DFT results

Be3Mn4Si3O12S [P-43n]; PBE+D3 (remark: D3 may have made this false); lattice constant a: 8.241 Å [experimental value: a = 8.294 Å (helvine)]
Tl₃AsSe₃ (thallium arsenic selenide) [R3m]; rVV10; lattice constant a: 10.090 Å; lattice constant c: 7.210 Å [experimental value: a = 9.87, c = 7.094 Å (single crystal)]